Q: What does r²SCAN+rVV10 give for Pca2₁ HfO<sub>2</sub> with 12.5% Pr on cation sites, compensated by vacancies on 3.12% of O sites (zero stress, one Hf<sub>28</sub>Pr<sub>4</sub>O<sub>62</sub> special quasirandom structure (SQS)) (remark: not checked against measurements; the polar phase is strongly distorted)?
A: The a lattice parameter is 5.234 Å, the lattice parameter b is 5.095 Å and the c-axis lattice parameter is 5.147 Å.

Task: estimate the rev-vdW-DF2 result for Si_BV_N in an unsupported honeycomb BN monolayer (h-BN) (remark: a lower bound, as the guest's own compounds aren't counted; not checked against measurements).
Answer: E<sub>f</sub> (q = 0, B-rich, μ_Si = μ(diamond-structure Si)) 4.62 eV and E<sub>f</sub> (q = 0, N-rich, μ_Si = μ(diamond-structure Si)) 4.62 eV

Task: estimate the ωB97X-D3(BJ) result for the gas-phase ligand-exchange reaction PtCl2(CO)2 + SiH2Cl2 → PtHCl(CO)2 + SiHCl3.
Answer: length of the reacting Pt–Cl bond in the first reactant 2.28 Å, Mayer bond order of the first reactant's reacting platinum–chlorine bond 0.81, atomic charge of Pt in the first reactant from Hirshfeld population analysis 0.33 e, Si–H bond length (reacting bond, second reactant) 1.47 Å, BO_Mayer(Si–H) of the reacting bond in reactant 2 0.94 and Hirshfeld charge at the Si center of the second reactant 0.35 e

Task: estimate the r²SCAN on r²SCAN+rVV10 geometries result for a Cl atom (in Cl3Si; bonded to Si) of reacted SiCl4 (split into Cl3Si (on Ti) and Cl (on Ti)) on clean (100)-oriented TiN surface (surface coverage 0.86 nm⁻²) (remark: other products may be lower).
Answer: Bader charge on Cl in the ground state -0.74 e

Task: estimate the hybrid DFT (HSE06) result for the Ag<sub>Zn</sub> defect in wurtzite ZnO [P6<sub>3</sub>mc] (net magnetization 2 μB (q = +1), 1 μB (q = 0)) (remark: such values missed their lab check).
Answer: Franck–Condon energy E<sub>FC</sub> in final charge state +1, from the ground-state geometry of initial charge state 0 0.50 eV, S (q = +1, from the q = 0 geometry) 14, accepting-mode phonon energy ħΩ for charge state +1, along the +1/0 configuration coordinate 25 meV, Franck–Condon energy E<sub>FC</sub> in final charge state 0, from the ground-state geometry of initial charge state +1 0.59 eV, S (q = 0, from the q = +1 geometry) 17 and accepting-mode phonon energy ħΩ for charge state 0, along the +1/0 configuration coordinate 27 meV

Q: What does r²SCAN molecular dynamics give for a recoiling C atom in SiC [F-43m] (bonded to 4 Si, 184-atom cell at 0 K, kicked about 3° off [110], 33° from pointing at a bonded neighbour, on a line that passes 0.2 Å from the C atom 3.1 Å ahead) (remark: not checked against measurements; from the kinematics of one head-on collision with a free atom)?
A: The minimum incident H ion energy to transfer the threshold displacement energy (any surviving defect) is 82.9 eV, the minimum incident He ion energy to transfer the threshold displacement energy (any surviving defect) is 31.6 eV, the minimum incident B ion energy to transfer the threshold displacement energy (any surviving defect) is 23.8 eV, the minimum incident F ion energy to transfer the threshold displacement energy (any surviving defect) is 25.0 eV, the minimum incident Ar ion energy to transfer the threshold displacement energy (any surviving defect) is 33.3 eV and the minimum incident As ion energy to transfer the threshold displacement energy (any surviving defect) is 49.8 eV.

Task: estimate the r²SCAN ΔSCF on r²SCAN+rVV10 geometries result for an O atom (in O3Ru; bonded to Ru, and to Si and Ni of the surface) of reacted RuO4 (split into O3Ru (on Ni and Si) and O (on Si)) on pristine NiSi(010) in the Pnma setting with b as the smallest lattice parameter (surface coverage 0.89 nm⁻²) (remark: not checked against measurements; the thin slab distorts; the surface is metastable, as it has a lower form; other products may be lower).
Answer: O 1s binding energy shift relative to O bonded to Ru in gas-phase RuO<sub>4</sub> (work function of the adsorbate-free surface added) -4.30 eV, O 1s binding-energy shift excluding final-state relaxation, relative to O bound to Ru in gaseous RuO<sub>4</sub> and aligned to the vacuum level by adding the adsorbate-free work function -1.82 eV and electronic relaxation part of the work-function-corrected oxygen 1s XPS shift vs. O attached to Ru in RuO<sub>4</sub> vapour (Φ of the adsorbate-free surface added) -2.48 eV

Q: What does HSE06 ΔSCF on r²SCAN+rVV10 geometries give for an N atom (in C3H10HfNO2; bonded to 2 C and Hf) of the adsorbed product of the step O-Hf(NEtMe)2(OH)* + H2O → O-Hf(NEtMe)(OH)2* + HNEtMe (earlier: Hf(NEtMe)4 binds at O-H and loses NEtMe as HNEtMe, then H2O replaces the grafted group's NEtMe with OH, releasing HNEtMe) on α-cristobalite SiO2(101) with 4.9 single silanols per nm² (coverage 0.61 per nm²) (remark: not checked against measurements; the product may have lower forms)?
A: The binding-energy offset of the N 1s photoemission line from that of N bonded to one Hf and 2 C in Hf(NMeEt)4 gas is 0.64 eV.

Q: What does DFT (r2SCAN) give for an O vacancy near the interface of orthorhombic Hf0.5Zr0.5O2(100) on amorphous SiO2 (0.4 Å into the orthorhombic Hf0.5Zr0.5O2 from interface 2, at a site bonded to 1 Hf + 1 Zr) (remark: one site in one model; the same calculation in HSE06 missed its lab check)?
A: The effective correlation energy U_eff at charge state +1 is -0.08 eV.

Q: What does ωB97X-D3(BJ) give for the gas-phase reaction MoOCl4 + HOSiH2OSiH2OH → Mo(OSiH2OSiH2OH)(OH)Cl4 (second reactant: a molecular model of a pair of neighbouring silanols; surface modeled: silica)?
A: The r(Mo–O) for the bond formed in the product is 1.82 Å, the Mayer's bond order for the new molybdenum-oxygen bond in the reaction product is 1.06, the H-O distance (shorter new bond in the product) is 0.98 Å, the H-O Mayer bond order (shorter new bond in the product) is 0.89, the H-O distance (longer new bond in the product) is 1.02 Å and the H-O Mayer bond order (longer new bond in the product) is 0.82.

Task: estimate the HSE06 on r²SCAN geometries result for an In atom (bonded to 5 O; 3.19 Å from the defect) at interstitial H (charge +1; as a hydroxyl; nearest metals In at 2.7 Å, In at 2.8 Å, In at 2.8 Å, Ga at 3.0 Å and In at 3.2 Å) in indium gallium oxide (amorphous, 3 In per 1 Ga) (remark: such values missed their lab check, which had only other elements; a learned potential made the glass; includes a lasting rearrangement of the glass).
Answer: ¹¹⁵In quadrupolar coupling constant C_Q 160 MHz

Task: estimate the PBE0-D3(BJ) on r²SCAN+rVV10 geometries result for the reaction Zr-O + HCl → Zr-Cl + H-O of one molecule with one Zr-O bond in amorphous ZrO2 (at one 2.18 Å bond picked as typical, with the attacked Zr bonded to 7 O, and the leaving O to 3 Zr at angles of 102° and 103° to the bond) (remark: a learned potential made the glass).
Answer: calculated band gap E<sub>g</sub> at Γ of the pristine host (no molecule present) 5.95 eV

Q: What does r²SCAN+rVV10 give for layered hexagonal (held flat) AlN with Sc on 20.8% of the cation sites (stress-free, one quasi-random Al38Sc10N48 cell)?
A: The mean atomic charge of Al from Bader analysis is 2.52 e, the mean atomic charge of Sc from Bader analysis is 1.88 e and the mean atomic charge of N from Bader analysis is -2.38 e.

Q: What does r²SCAN + T-matrix and Boltzmann transport give for H on O's site in α-Al2O3 [R-3c] (charge -1, H relaxed off the site, like an interstitial beside a vacancy, no free-carrier scattering, 1e20 defects/cm³, averaged over directions) (remark: this method missed its lab check on dopants that give free carriers; the defect's scattering is probably a little low)?
A: The lattice thermal conductivity κ<sub>L</sub> at 300 K for a boundary mean free path of 20 nm is 10.9 W/mK, the lattice thermal conductivity κ<sub>L</sub> at 300 K for a boundary mean free path of 100 nm is 17.1 W/mK and the lattice thermal conductivity κ<sub>L</sub> at 300 K for a boundary mean free path of 1000 nm is 24.8 W/mK.

Task: estimate the r²SCAN+rVV10 result for a surface Ru atom (bonded to H and 9 Ru, and to B of the adsorbate; 1.2 Å below the adsorbate-free surface's top heavy atom) beside intact adsorbed BH3 on Ru(0001) surface with a 1/4 ML p(2×2) oxygen adlayer in hcp hollow sites (surface coverage 0.99 nm⁻²) (remark: at best metastable, as a reacted form is lower).
Answer: r(Ru-H) 1.74 Å, d<sub>min</sub>(Ru–Ru) 2.59 Å, longest Ru–Ru bond length 2.72 Å and Ru–B bond length to the adsorbate 2.24 Å

Q: What does rev-vdW-DF2//PBE0-D3(BJ) give for the gas-phase reaction Ir(EtCp)(chd) → Ir(cyclo[C(CH2)CHCHCHCH])(chd) + CH3 (chd: 1,3-cyclohexadiene) (remark: not checked against measurements)?
A: The heat of reaction, ΔH, at 298 K is 318.3 kJ mol⁻¹.

Task: estimate the HSE06+rVV10 on r²SCAN+rVV10 geometries result for Cu adatom on free-standing graphene with a hexavacancy (one six-membered ring missing) whose 6 rim atoms are replaced by O (remark: not checked against measurements).
Answer: E<sub>b</sub> for penetration through the sheet, from the landing site 0.26 eV

Q: What does HSE06 on r²SCAN geometries give for a Zn atom (bonded to 4 O at 1.86 to 2.06 Å) in gallium zinc oxide (amorphous, 5 Ga per 1 Zn) (quenched structure 2, no defects) (remark: such values missed their lab check; a learned potential made the glass)?
A: The ⁶⁷Zn quadrupole coupling C_Q (eQV_zz/h) is 25.1 MHz.

Task: estimate the r²SCAN on HSE06 geometries result for a vacancy of Sr next to interstitial H in tetragonal SrTiO3 [I4/mcm] (charge 0, spin 1/2, about C1 symmetry, nucleus: O with 2 Ti at 1.88 to 1.98 Å and 3 Sr at 2.70 to 2.78 Å, 2.76 Å from the atom with the most spin) (remark: this charge is never the stable one; some of the distortion may be the host's own; the sign means little, as η is near 1).
Answer: oxygen-17 quadrupole coupling constant (QCC) -0.97 MHz

Task: estimate the PBEsol ΔSCF on r²SCAN geometries result for the P<sub>S</sub> defect in 2H-MoS<sub>2</sub> [P6<sub>3</sub>/mmc] (2H polytype, at the measured lattice, charge -1, atom: S with 3 Mo at 2.39 Å, 3.2 Å from the defect) (remark: such values missed their lab check, which had only other elements).
Answer: binding-energy shift of the S 2p photoemission peak from its position in the defect-free material -0.46 eV

Task: estimate the DFT (r2SCAN) result for an O atom (bonded to 1 In and 3 Zn at 1.91 to 2.16 Å) in indium zinc oxide (amorphous, 1 In per 5 Zn) (quenched structure 2, no defects) (remark: such values missed their lab check; a learned potential made the glass).
Answer: NQCC C_Q for ¹⁷O -1.64 MHz and η (EFG) 0.65

Q: What does PBEsol on HSE06 geometries give for a vacancy of Ge in diamond-cubic Ge [Fd-3m] (at the measured lattice, charge -1, spin 1/2, about Cs symmetry, nucleus: Ge with 4 Ge at 2.46 to 2.53 Å, 5.75 Å from the atom with the most spin) (remark: probably depends on the cell's size; sensitive to the k-mesh; the isotropic part lacks core polarization)?
A: The ⁷³Ge isotropic HF parameter a is -10.2 MHz and the b(⁷³Ge) (hyperfine tensor with A∥ = a + 2b) is -1.33 MHz.

Task: estimate the LAK on r²SCAN geometries result for a Zn atom (bonded to 4 O; 3.39 Å from the defect) at interstitial H (charge -1; as H on metal; nearest metals Ga at 1.6 Å, Ga at 1.8 Å, Ga at 2.6 Å, Zn at 2.7 Å and Zn at 3.4 Å) in a-InGaZnO<sub>4</sub> (low density, 5.24 g/cc) (remark: such values missed their lab check; a learned potential made the glass; usually not the lowest form at this charge).
Answer: ⁶⁷Zn quadrupole coupling C_Q (eQV_zz/h) -9.1 MHz

Task: estimate the PBE0-D3(BJ)//ωB97M-V result for the gas-phase reaction AsH2(NEtMe) → AsH3 + MeN=CHMe (remark: not checked against measurements).
Answer: enthalpy of activation at 298 K (one step) 248.2 kJ mol⁻¹

Task: estimate the ωB97X-D3(BJ) result for gaseous WF2Cl⁻ (triplet, anion of: chlorodifluorotungsten).
Answer: harmonic frequency 1 of 6 (lowest to highest) 88 1/cm, harmonic frequency 2 of 6 (lowest to highest) 117 1/cm, harmonic frequency 3 of 6 (lowest to highest) 131 1/cm, harmonic frequency 4 of 6 (lowest to highest) 358 1/cm, harmonic frequency 5 of 6 (lowest to highest) 612 1/cm and harmonic frequency 6 of 6 (lowest to highest) 617 1/cm

Task: estimate the r²SCAN+rVV10 result for the reaction O-H* + MoOF4 → O-MoOF3* + HF on Cu<sub>2</sub>O(100) with 5.6 bridging OH/nm² (model of native copper oxide) (supercell area of 1.43 nm²) (remark: this method missed its lab check on barriers; a lower path may exist).
Answer: energy of the transition state with respect to the separated reactants -1.14 eV

Task: estimate the r²SCAN molecular dynamics result for one impact of a neutral 25 eV Ar atom on Si(100)-(2×1) surface with all dimers doubly occupied by H (one per dimer atom) (incident along the normal, on a line that passes 0.35 Å from H 1.4 Å above the top and 0.28 Å from Si at the top, slab at 0 K, depths below the host's highest atom, negative above it) (remark: one trajectory, not a mean).
Answer: kinetic energy of the projectile at t = 1.2 fs 25.00 eV, kinetic energy of the projectile at t = 7.1 fs 24.86 eV, kinetic energy of the projectile at t = 13.1 fs 23.81 eV, kinetic energy of the projectile at t = 19.6 fs 20.01 eV, kinetic energy of the projectile at t = 26 fs 16.64 eV and kinetic energy of the projectile at t = 33.2 fs 7.36 eV

Q: What does TASK give for an N dangling bond (backed by two Si and one Ga) near the interface of Si3N4 on the polar faces of GaN (1.1 Å into the amorphous Si3N4 from interface 1, the Ga face, (0001), of GaN against Si3N4) (remark: one site in one model; one charge is only metastable; the glass itself may hold the carrier; the same calculation in HSE06 missed its lab check)?
A: The +1/0 CTL relative to the GaN VBM is 0.48 eV.

Task: estimate the DFT (r2SCAN) result for the carbon–vacancy pair moving on the oxygen sublattice in polar orthorhombic HfO<sub>2</sub> [Pca2<sub>1</sub>] (path: the lowest for long-range travel along one line, charge 0) (remark: a rival form or path lies close; not checked against measurements).
Answer: migration volume (positive if pressure raises the barrier) 4.9 Å3, strain derivative of the migration barrier for biaxial strain in the (001) plane (tensile positive) -208 meV/% and slope of the hopping barrier versus tensile strain for uniaxial loading along [100] -89 meV/%

Q: What does r²SCAN+rVV10//rev-vdW-DF2 give for the CO(ads) layer on TiSi(210) (Si-term., b < c < a) (A = 0.97 nm²) (remark: not checked against measurements; at best metastable in rev-vdW-DF2; a forced packing, past saturation)?
A: The mean adsorption energy per adsorbate at 16.4 per nm² (negative values mean binding) is -0.55 eV.

Q: What does ωB97M-V//ωB97X-D3(BJ) give for the gas-phase dissociative ionization e⁻ + AlMe(SH) → AlMe + SH⁺ + 2 e⁻ (remark: not checked against measurements)?
A: The thermodynamic threshold (T = 0 K) is 12.82 eV.

Q: What does HSE06+rVV10 on r²SCAN+rVV10 geometries give for single Fe atom on freestanding single-vacancy (SV) graphene, one C atom removed (remark: the same calculation in r2SCAN+rVV10 missed its lab check; an electronic state is unsure)?
A: The transition-state energy for penetration relative to the free atom is -2.83 eV and the energy relative to an adatom on the pristine sheet at the transition state for passing through is -2.70 eV.